First-principles data

tetragonal NbBe₁₂ (I4/mmm, No. 139), neutral Be_Nb center, Nb-rich limit, 52-atom supercell | MS-PBEl (remark: doubtful: it includes the strain energy of another functional's geometry) | formation energy E_f 3.3 eV